1. TaZn3 (P4/mmm): HSEsol+SOC (remark: doubtful) Fermi-surface average of v_F 7.538 10⁵ m/s
2. MgScTi2N (P4/mmm): r²SCAN+SOC mean atomic volume 15.7 Å³ per atom